Computed values

DD-PBE0 on HSE06 geometries run on zircon-type hafnium silicate, Al_Si–F_O complex, charge +1, spin 1/2, about C1 symmetry, nucleus: Si with 4 O at 1.63 Å, 3.28 Å from the atom with the most spin finished: Voronoi atomic spin population ρ = -0.001 electrons
HSE06 on r2SCAN geometries run on amorphous In-Ga-Zn oxide (In:Ga:Zn = 2:1:1), Ga atom (bonded to 4 O at 1.85 to 1.92 Å), defect-free, quenched sample 8 (remark: such values missed their lab check; a learned potential made the glass) finished: C_Q (e²qQ/h) of ⁷¹Ga = -16.9 MHz
rev-vdW-DF2//r2SCAN+rVV10 run on Si0.5Ge0.5(100)-(2×1):H (one H per dimer atom), etch step (*Ge)2(*SiH)Ge• + C2F6(g) → (*Ge)2(*SiH)GeF + CF3(CF2)(g) (the dangling bond taking F from C2F6), cell area 1.22 nm² (remark: not checked against measurements; one random arrangement of the alloy) finished: adsorption energy ΔE_ads of the unreacted species (more negative = more strongly bound) = -0.22 eV, ΣE(isolated products) − ΣE(isolated reactants) = 0.52 eV, reaction energy from separated reactants to adsorbed products = 0.27 eV, desorption energy of the gas-phase product = 0.25 eV
HSE06 run on GaN (gallium nitride), Sc_Ga–Zn_Ga complex, charge 0, spin 1/2, about Cs symmetry, nucleus: Ga with 4 N at 1.91 to 1.95 Å, 3.82 Å from the atom with the most spin, mean of 2 alike (remark: the isotropic part lacks core polarization) finished: ⁶⁹Ga isotropic hyperfine coupling = -16.2 MHz, b(⁶⁹Ga) (axial hf term, A∥ = a + 2b) = -0.28 MHz
PBEsol on HSE06 geometries run on o-hafnium oxide (space group Pca21), La_Hf–H_i complex, charge +1, spin 1/2, about C1 symmetry, nucleus: Hf with 7 O at 2.02 to 2.26 Å, 4.02 Å from the atom with the most spin (remark: a lower, rearranged state exists; the electron may be partly the host's own; the isotropic part lacks core polarization) finished: Hf-177 isotropic HFCC = 8.40 MHz, dipolar ¹⁷⁷Hf hyperfine coupling constant T (A∥ = a_iso + 2T) = 4.99 MHz
harmonic transition-state theory on rev-vdW-DF2 run on the reaction Al(N(CH3)2)Cl* → Al(N(CH3)2)* + Cl* on Al/Ru-terminated RuAl(110) (remark: this method missed its lab check on barriers) finished: decadic logarithm of the forward rate coefficient in s⁻¹ at 200 °C = 9.4, decadic logarithm of the forward rate coefficient in s⁻¹ at 300 °C = 9.8, decadic logarithm of the forward rate coefficient in s⁻¹ at 400 °C = 10.2, log10 of the reverse rate coefficient in s⁻¹ per surface site at 300 °C, for unit coverages of the reacting species = 11.1
HSE06 on r2SCAN geometries run on amorphous InZnO_x (In/Zn = 1/2), Zn atom (bonded to 4 O; to 5 O without the defect; 2.67 Å from the defect) at interstitial H (charge -1; as H on metal; nearest metals Zn at 1.7 Å, In at 2.0 Å, Zn at 2.7 Å, In at 2.8 Å and Zn at 2.9 Å) (remark: such values missed their lab check; a learned potential made the glass; usually not the lowest form at this charge; includes a lasting rearrangement of the glass; the sign means little, as η is near 1) finished: ⁶⁷Zn C_Q = -19.0 MHz
HSE06 run on zinc-blende InP (space group F-43m), In on P's site, charge 0, spin 1, about C3v symmetry, nucleus: In with 4 In at 2.65 to 2.79 Å, part of the defect and with the most spin (remark: the isotropic part lacks core polarization) finished: ¹¹⁵In isotropic hyperfine constant = -177 MHz, b(¹¹⁵In) (A∥ = a + 2b) = -72.6 MHz
HISS run on zinc-blende GaAs (space group F-43m), Bi on Ga's site, net spin 1 μB at charge +1 and 0 μB at charge 0 (remark: such values missed their lab check) finished: lattice relaxation energy in charge state +1, starting from the relaxed structure of charge state 0 = 0.11 eV, dimensionless Huang–Rhys coupling constant S for the defect relaxing in charge state +1 from its charge 0 geometry = 5.2, effective phonon frequency ħΩ for charge state +1 in the +1/0 configuration coordinate diagram = 20 meV, lattice relaxation energy in charge state 0, starting from the relaxed structure of charge state +1 = 0.12 eV, dimensionless Huang–Rhys coupling constant S for the defect relaxing in charge state 0 from its charge +1 geometry = 5.3, effective phonon frequency ħΩ for charge state 0 in the +1/0 configuration coordinate diagram = 21 meV
r2SCAN+rVV10//rev-vdW-DF2 run on CHC adsorbed on O-precovered Ru(10-15) with 8.9 O atoms per nm², supercell area of 1.35 nm² (remark: the same calculation in rev-vdW-DF2 missed its lab check on clean surfaces; the layer rearranges into a higher form than its reference, and a lower one may exist; the search may have missed a lower arrangement of the layer) finished: ΔE_form (ref. CH4(g) and H2(g)) = 2.82 eV, adsorption energy difference from the bare surface (positive if weaker) = 1.37 eV
DD-PBE0 on HSE06 geometries run on HfZrO4 (HZO) (space group Pc), F_O–W_Hf complex, polar orthorhombic phase, Hf and Zr in alternate (001) planes, charge -1, spin 1, on the O site with 2 Hf and 1 Zr at a mean 2.11 Å, about C1 symmetry, nucleus: Hf with 7 O at 2.06 to 2.21 Å, 3.18 Å from the atom with the most spin (remark: hardly checked against measurements for such a metal; the isotropic part lacks core polarization) finished: Hf-177 isotropic HFCC = 2.20 MHz, dipolar ¹⁷⁷Hf hyperfine coupling constant T (A∥ = a_iso + 2T) = 0.56 MHz
PBE0-D3(BJ)/SMD//B3LYP-D4 run on the aqueous cleavage of the Si-N bond of Si(NHSiH3)(NH2)2-NHSiH3 (a cluster model of silicon nitride) by H2PO4⁻, 3 further explicit waters, etchant at 1 mol/L, associative path (remark: this method missed its lab check; the change with temperature is unreliable; ωB97M-V's Si-N barriers are far below those from measured etch rates) finished: log10 of the per-bond transition state theory rate in s⁻¹ at 80 °C in 1 M etchant = 6.6, log10 of the per-bond transition state theory rate in s⁻¹ at 160 °C in 1 M etchant = 5.8